First-principles data

vdW-DF-cx gives a (001)-oriented tetragonal VW2 surface (I4/mmm) (d_slab = 18.5 Å) a density of states within about 0.2 eV of the Fermi level of 0.953 states/eV per atom.

DFT (PBEsol) predicts that the (101) facet of khatyrkite (Al2Cu) (d_slab = 9.4 Å) has a density of states within about 0.2 eV of the Fermi level of 0.414 states/eV per atom.

vdW-DF-C09 predicts that the (100) surface of LaNi2GeN (Cmcm) (7.3 Å film) has a density of states within about 0.2 eV of the Fermi level of 0.651 states/eV per atom.

DFT-LDA gives a (10-10)-oriented hexagonal CaCu2Al surface (P63/mmc) (d_slab = 3.6 Å) a density of states within about 0.2 eV of the Fermi level of 0.542 states/eV per atom.

r²SCAN+SOC predicts that a (001)-oriented tetragonal YCu4P2 surface (P42/mnm) (d_slab = 5.6 Å) has a density of states within about 0.2 eV of the Fermi level of 0.298 states/eV per atom.

r2SCAN meta-GGA gives a thin (010)-oriented layer of TiNiCu2 (roughly 8 angstroms thick, using the ordered phase's crystallographic axes, outermost copper atoms replaced by silver) a density of states within about 0.2 eV of the Fermi level of 0.719 states/eV per atom.

r2SCAN meta-GGA gives the (10-10) surface of HfRhGe (P-62m) (5.7 Å film) a density of states within about 0.2 eV of the Fermi level of 0.639 states/eV per atom.

r2SCAN meta-GGA predicts that a (10-10)-oriented rhombohedral Sc4PdCu2Ga surface (R-3m) (d_slab = 6.6 Å) has a density of states within about 0.2 eV of the Fermi level of 0.673 states/eV per atom.